Simulation summary

Task: estimate the PBE result for the (110) surface of L10 NiZn (P4/mmm) (11.5 Å film).
Answer: D(E) averaged from about 0.2 eV below to about 0.2 eV above EF 0.411 states/eV per atom

Q: What does LDA give for a (110)-oriented cubic LuH2 surface (8.8 Å thin film)?
A: The D(E) averaged from about 0.2 eV below to about 0.2 eV above EF is 0.244 states/eV per atom.

Q: What does WC give for a (100) film of NiCu (about 8 Å thick ({111} on the underlying cubic axes), with Pd for the outermost Cu) (remark: doubtful)?
A: The D(E) averaged from about 0.2 eV below to about 0.2 eV above EF is 1.395 states/eV per atom and the highest spin moment of any atom is 0.576 μB.

Q: What does PBEsol give for the (100) surface of V2SeS (Pmmn) (8.0 Å film)?
A: The D(E) averaged from about 0.2 eV below to about 0.2 eV above EF is 1.091 states/eV per atom.

Task: estimate the LDA result for a (0001) film of Tc (about 9 Å thick).
Answer: D(E) averaged from about 0.2 eV below to about 0.2 eV above EF 0.727 states/eV per atom

Task: estimate the PBE result for a (11-20)-oriented Hf1 N2 W1 surface (P-6m2) (8.8 Å thin film).
Answer: D(E) averaged from about 0.2 eV below to about 0.2 eV above EF 0.457 states/eV per atom

Task: estimate the PBEsol result for a thin (001)-oriented layer of Al2 Ti1 (about 12 Å thick, with germanium in place of the outermost aluminum).
Answer: D(E) averaged from about 0.2 eV below to about 0.2 eV above EF 0.516 states/eV per atom

Task: estimate the LDA result for the (110) surface of anatase IrO2 (I41/amd) (6.8 Å film).
Answer: D(E) averaged from about 0.2 eV below to about 0.2 eV above EF 0.705 states/eV per atom